DFT results

Q: What does DFT (r2SCAN) give for Mo substituting for Al at the Σ3 (112)[1-10] symmetric tilt grain boundary in CsCl-type NiAl (substituting on the most compressed Al site, one solute atom per 0.80 nm²) (remark: not checked against measurements)?
A: The solute segregation energy, referenced to a substitutional site in bulk NiAl (negative values favour segregation) is -0.09 eV.